a 3-atom Sn cluster on a free monolayer of MoS2, with one top S in 16 missing, lowest form found, unreacted with the surface; rev-vdW-DF2 (remark: the same calculation in r2SCAN+rVV10 missed its lab check; the program warned about an electronic state; the flat form isn't level); mean adsorption energy per atom relative to free atoms (positive = exothermic): 2.90 eV
[ReO<sub>3</sub>(C<sub>2</sub>HO<sub>4</sub>)(H<sub>2</sub>O)<sub>2</sub>](aq), distorted octahedral, singlet, ligand bound by 1 carboxyl O, protonated at carboxyl O; ligand, in any protonation state: oxalate; ωB97M-V/SMD//B3LYP-D4 with no outer waters; ε<sub>HOMO</sub>: -10.739 eV; E<sub>LUMO</sub> (possibly a diffuse state): -0.770 eV; solvation energy ΔE<sub>solv</sub> in implicit solvent: -138.2 kJ/mol; molecular dipole moment: 11.05 D
SiH<sub>3</sub>Cl* → SiH<sub>2</sub>Cl* + H* on Ni/Si-terminated NiSi(111) with 1.3 iPr-amd per nm², 1.54 nm² cell, iPr-amd: N,N'-diisopropylacetamidinate; optB88-vdW//rev-vdW-DF2 (remark: not checked against measurements; an adsorbed state may be short-lived); reaction energy with each species adsorbed separately: -0.98 eV
amorphous HfO<sub>2</sub> on an amorphous In<sub>3</sub>GaZn<sub>2</sub>O<sub>8</sub> substrate, In atom (bonded to 5 O at 2.09 to 2.25 Å; 2.4 Å from the defect's centre; 0.5 Å into the amorphous In3GaZn2O8 from the interface) at an O vacancy with added 2 H (charge +4; 2.1 Å into the amorphous In3GaZn2O8 from the interface) in a stack; PBEsol ΔSCF on HSE06 geometries (remark: atoms' shifts narrowly missed their lab check; one small model of the interface; includes a wider rearrangement of the stack; the passivant doesn't stay bonded at the defect; a final state kept from drawing electrons into an empty level); In 3d core-level shift relative to the same atom in the defect-free structure: 1.21 eV; initial-state contribution to the In 3d core-level shift relative to the same atom without the defect: 1.25 eV; final-state relaxation contribution to the In 3d BE shift vs. the same atom with no defect: -0.04 eV
bare GaN(10-10) surface, ordered monolayer of the alcohol C10H5F17O (R-OH → RO* + H*, R = 1H,1H,2H,2H-perfluorodecyl, H* on a surface anion), 3.04 molecules per nm², 1 per cell; r2SCAN+rVV10 on rev-vdW-DF2 geometries (remark: not checked against measurements); reaction energy per molecule relative to the uncoated surface and gas-phase molecules (negative = favorable): -3.46 eV
(111) facet of CdF<sub>2</sub>, reaction Cd* + F* + Si(CH3)3(OCH3)(g) → Cd(OCH3)* + SiF(CH3)3(g) at a top Cd atom (originally bonded to 7 F), 1.50 nm² cell; rev-vdW-DF2//r2SCAN+rVV10 (remark: not checked against measurements; a state may be metastable); energy change on ligand uptake: -0.30 eV
amorphous In-Ga-Zn-O (In:Ga:Zn = 1:4:1), Ga atom (bonded to 4 O; 3.54 Å from the defect) at an O vacancy holding one H (charge +1; as H on metal; the missing O was bonded to 2 Ga and 1 Zn; nearest metals Ga at 1.7 Å, Ga at 2.2 Å, Zn at 2.7 Å, Ga at 2.9 Å and Ga at 3.5 Å); HSE06 on r2SCAN geometries (remark: such values missed their lab check; a learned potential made the glass; the sign means little, as η is near 1); nuclear quadrupole coupling constant C_Q of ⁷¹Ga: 17.7 MHz
amorphous In-Zn oxide (In:Zn = 2:1), O atom (of a hydroxyl; neighbours Zn at 1.90 Å (which has 4 O), Zn at 2.18 Å (5 O), Zn at 2.30 Å (5 O); H at 0.972 Å; 0.97 Å from the defect) at interstitial H (charge -1; as a hydroxyl; nearest metals Zn at 2.4 Å, Zn at 2.7 Å, Zn at 2.7 Å, In at 2.8 Å and In at 2.9 Å); r2SCAN ΔSCF (remark: a learned potential made the glass; it may ionize in a larger cell; metals trap two of the electrons, and in HSE06 such forms are almost never as stable as charge +1; includes a lasting rearrangement of the glass; without the cell's charged background, about 0.2 eV higher per unit of positive charge); O 1s core-level shift (CLS) from the mean O binding energy in the pristine film: 1.04 eV
gaseous Co(CO)(NO)(py)⁺, doublet, cation of: carbonyl(nitrosyl)(pyridine)cobalt; ωB97X-D3(BJ); ZPE: 2.885 eV
4H-silicon carbide, Si-O pair (Si<sub>C</sub>–O<sub>i</sub>), 4H polytype, charge 0, on the C site with 4 Si at 1.89 Å, atom: O with 2 Si at 1.59 to 1.61 Å, part of the defect; r2SCAN ΔSCF (remark: such values missed their lab check); ΔE<sub>B</sub>(O 1s) relative to O_C (q = +2): -3.26 eV; initial-state contribution to the O 1s core-level shift relative to substitutional O on the C site in charge state +2: -4.06 eV; core-hole screening contribution to the O 1s binding-energy shift with respect to substitutional O_C with charge +2: 0.80 eV
amorphous In-Ga-Zn-O (In:Ga:Zn = 3:2:1), Ga atom (neighbours O at 1.83, 1.86 and 1.89 Å; H at 1.63 Å; nearest metal Zn at 3.22 Å; 1.63 Å from the defect) at an O vacancy holding one H (charge -1; as H on metal; the missing O was bonded to 1 In, 1 Ga and 1 Zn; nearest metals Zn at 1.9 Å, Ga at 1.9 Å, In at 2.2 Å, Ga at 3.2 Å and In at 3.7 Å); r²SCAN (remark: not checked against measurements; a learned potential made the glass; metals trap two of the electrons, and in HSE06 such forms are almost never as stable as charge +1; without the cell's charged background, about 0.2 eV higher per unit of positive charge; with the core hole its sign may differ); initial-state gallium 1s core-electron binding energy minus its mean value in the film without defects: 0.51 eV; initial-state ΔBE(Ga 1s) vs. the same atom without the defect: 0.67 eV
cobalt at the Σ9 (221)[1-10] symmetric tilt grain boundary in fcc iridium, substituting for Ir 2.4 Å from the boundary plane, one solute atom per 0.89 nm²; r²SCAN (remark: this method missed its lab check); solute segregation energy, referenced to a substitutional site in bulk Ir (negative values favour segregation): 0.13 eV